| Crystal | System | Functional | Remark | Net spin on the atom (in its Voronoi cell) [electrons] |
|---|---|---|---|---|
| Si | tin-silicon pair (Sn_Si–Si_i), charge +1, spin 1/2, about Cs symmetry, nucleus: Si with 4 Si at 2.35 to 2.38 Å, 3.06 Å from the atom with the most spin, mean of 2 alike | r²SCAN on HSE06 geometries | this charge is never the stable one | 0.019 |